Simulation summary

formula  symmetry  method  result
Bi2Te  #164  r2SCAN+rVV10  density 8.63 g/cm³; energy above competing phases 5 meV/atom; cohesive energy 2.68 eV/atom; states at Fermi level 0.04 per eV per atom
RbTm5S8  #12  r2SCAN+rVV10  density 5.56 g/cm³; energy above competing phases 8 meV/atom
Lu2C  P-3m1  r2SCAN+D4  density 9.72 g/cm³; energy above competing phases 40 meV/atom; states at Fermi level 0.54 per eV per atom
BiTiRuO6  #149  r2SCAN+rVV10  density 6.70 g/cm³; energy above competing phases 4 meV/atom; cohesive energy 5.41 eV/atom
Zn9In(CN2)10  #1  r2SCAN meta-GGA  density 3.46 g/cm³; energy above competing phases 22 meV/atom; cohesive energy 4.81 eV/atom
CaGe38TcTe8Se32  #1  r2SCAN meta-GGA  density 5.25 g/cm³; energy above competing phases 105 meV/atom; cohesive energy 3.35 eV/atom
In(HF)(HF2)F2  #2  optB86b-vdW  density 3.56 g/cm³; energy above competing phases 33 meV/atom
In15IrV15AsO64  #1  r2SCAN meta-GGA  density 5.95 g/cm³; energy above competing phases 57 meV/atom; cohesive energy 5.25 eV/atom